{"compound": "AuTlBr4", "space_group": "C2/m", "method": "SCAN", "remark": "doubtful", "direction-averaged hole mass m_h (harmonic mean) [m₀]": 1.274}
{"compound": "C10H2I2O2S2", "space_group": "P21/c", "system": "at 3 GPa", "method": "r2SCAN+D3(BJ)", "direction-averaged hole mass m_h (harmonic mean) [m₀]": 1.269}